[r2SCAN] hexagonal Ba3Sr2LaTi6H6O12 [No. 187] (remark: the magnetic order is undecided): largest local moment = 0.65 μB, magnetic polarization J = 0.00 T, magnitude of the spin polarisation P at the Fermi energy = 0.00 %